DFT results

1. reaction InCl3(g) + SiH4(g) → In(SiH3)Cl2(g) + HCl(g): CCSD(T)//ωB97X-D3(BJ) (remark: not checked against measurements) reaction enthalpy at 298 K 55.5 kJ/mol
2. the gas-phase abstraction Rh(C2H4)2(acac) + OH → Rh(CH3C(O)CHC(CH2)O)(C2H4)2 + H2O, acac: acetylacetonate: r²SCAN-D4//ωB97X-D3(BJ) (remark: the same calculation in ωB97M-V missed its lab check on transition metals' reaction enthalpies) reaction enthalpy at 298 K -106.9 kJ/mol
3. gas-phase abstraction Co(tmeda)Cl2 + H → Co(CH3N(CH2)CH2CH2N(CH3)CH3)Cl2 + H2, tmeda: tetramethylethylenediamine: r²SCAN-D4//ωB97X-D3(BJ) (remark: the same calculation in ωB97M-V missed its lab check on transition metals' reaction enthalpies; spin-contaminated) reaction enthalpy at 298 K -117.0 kJ/mol
4. gas-phase reaction SiCl3N(C(CH3)(NCH(CH3)2))(CH(CH3)2) → SiCl3N(C(CH3)(NCHCH3))(CH(CH3)2) + CH3: ωB97M(2)//PBE0-D3(BJ) (remark: not checked against measurements) reaction enthalpy at 298 K 331.8 kJ/mol
5. the gas-phase reaction IrI3 → IrI2 + I: ωB97M-V//PBE0-D3(BJ) (remark: not checked against measurements; a ground state's spin is unsure; spin-orbit coupling is treated only roughly) reaction enthalpy at 298 K 133.3 kJ/mol
6. the gas-phase reaction Zr(CH3)2Cp2 → Zr(CH2)Cp2 + CH4: r²SCAN+rVV10//PBE0-D3(BJ) (remark: not checked against measurements) reaction enthalpy at 298 K 150.2 kJ/mol
7. gas-phase reaction Ca(dmap)2 + H2O → Ca(OH)(dmap) + Hdmap, dmap: 1-dimethylamino-2-propoxo: r²SCAN-D4//PBE0-D3(BJ) (remark: not checked against measurements) reaction enthalpy at 298 K 47.3 kJ/mol
8. the gas-phase reaction cyclo[C(CH2CH3)(SiH3)CHCHCHCH] → EtCp + SiH3: optB88-vdW//PBE0-D3(BJ) (remark: not checked against measurements) reaction enthalpy at 298 K 261.0 kJ/mol
9. gas-phase reaction W(C6H6)2 → W(cyclo[CCHCHCHCHCH])(C6H6) + H: rev-vdW-DF2//PBE0-D3(BJ) (remark: not checked against measurements) reaction enthalpy at 298 K 392.3 kJ/mol
10. gas-phase reaction Al(N(CH3)2)2(CH3) → Al(N(CH3)2)2 + CH3: optB88-vdW//PBE0-D3(BJ) (remark: not checked against measurements) reaction enthalpy at 298 K 331.7 kJ/mol
11. the gas-phase reaction AlH2(N(CH3)2) → AlH2(CH3NCH2) + H: r²SCAN+rVV10//PBE0-D3(BJ) (remark: not checked against measurements) reaction enthalpy at 298 K 357.0 kJ/mol
12. protonolysis reaction InCl3(g) + N2H4(g) → In(NH2NH)Cl2(g) + HCl(g): ωB97M-V//ωB97X-D3(BJ) reaction enthalpy at 298 K 90.7 kJ/mol, Gibbs energy of reaction at 100 °C and 1 bar 91.0 kJ/mol, Gibbs energy of reaction at 200 °C and 1 bar 91.1 kJ/mol, Gibbs energy of reaction at 300 °C and 1 bar 91.1 kJ/mol, Gibbs energy of reaction at 400 °C and 1 bar 91.0 kJ/mol